When the etch step (*Si)(*SiH)2SiH + HF(g) → (*SiH)2SiHF + *SiH (HF breaking the Si-Si back bond) on (110) surface of silicon with every outermost atom terminated by a single hydrogen atom (1.25 nm² supercell) is calculated with transition-state theory on rev-vdW-DF2//r2SCAN+rVV10 (remark: r2SCAN+rVV10 missed its lab check on barriers), the log10 of the rate of crossing the barrier in s⁻¹ (from the gas at 1 Torr, per free site, 25 °C) is -23.5, the log10 of the rate of crossing the barrier in s⁻¹ (from the gas at 1 Torr, per free site, 250 °C) is -12.0, the log10 of the rate of crossing the barrier in s⁻¹ (from the gas at 1 Torr, per free site, 600 °C) is -5.8 and the log10 of the rate constant of crossing the barrier in s⁻¹ (from the adsorbed state, 25 °C) is -17.1. We ran transition-state theory on r2SCAN+rVV10 on the reaction OH* + CF3COOH → O2CCF3* + H2O (surface group's replacement) on amorphous SiO2 with 4.1 OH per nm² (1.45 nm² cell) (remark: not checked against measurements; one patch of a glass that a learned potential made) and found that its log10 of the rate of crossing the barrier in s⁻¹ (from the gas at 1 Torr, per free site, 200 °C) is -1.9, its log10 of the rate of crossing the barrier in s⁻¹ (from the gas at 1 Torr, per free site, 300 °C) is -1.8, its log10 of the rate of crossing the barrier in s⁻¹ (from the gas at 1 Torr, per free site, 400 °C) is -1.6, its log10 of the rate constant of crossing the barrier in s⁻¹ (from the adsorbed state, 100 °C) is -3.0, its log10 of the rate constant of crossing the barrier in s⁻¹ (from the adsorbed state, 200 °C) is 0.0 and its log10 of the rate constant of crossing the barrier in s⁻¹ (from the adsorbed state, 300 °C) is 2.0.